{"compound": "InGaNSb", "space_group": "Pm", "method": "DFT (PBEsol)", "remark": "doubtful", "density of states within about 0.2 eV of the Fermi level [states/eV per atom]": 0.193}
{"compound": "SnPb3C2Ge2", "space_group": "Pmm2", "system": "+1.6% biaxial strain in the (001) plane", "method": "optB88-vdW", "density of states within about 0.2 eV of the Fermi level [states/eV per atom]": 0.295}